monoclinic BaSrPb2S4 (P2/m) by WC (remark: doubtful) -> hole effective mass mh* harmonically averaged over directions 0.379 m_e
monoclinic MgCrF5 (C2/c) by GGA-PBEsol -> hole effective mass mh* harmonically averaged over directions 4.701 m_e, highest spin magnetic moment among all atomic sites 2.790 Bohr magnetons
rhombohedral CsBiTe2 (R3m) by TASK (remark: doubtful) -> hole effective mass mh* harmonically averaged over directions 2.096 m_e
monoclinic In4AlP2Sb3 (C2) by GGA-PBEsol (remark: doubtful: the gap is so narrow that the bands may be inverted) -> hole effective mass mh* harmonically averaged over directions 0.060 m_e
RbNaPo (P4/nmm) by mBEEF (remark: doubtful) -> hole effective mass mh* harmonically averaged over directions 1.083 m_e
monoclinic K2PdHg2Cl8 (C2/m), +3% biaxial strain in the (100) plane by GGA-PBEsol -> hole effective mass mh* harmonically averaged over directions 2.800 m_e, strain energy 2.595 meV per atom, average in-plane stress (tensile positive) 0.581 GPa
PbH3F (Pnma) by rev-vdW-DF2 (remark: doubtful) -> hole effective mass mh* harmonically averaged over directions 7.589 m_e
C3H9ClSi (P21/m), at 2 GPa by rVV10 -> hole effective mass mh* harmonically averaged over directions 1.540 m_e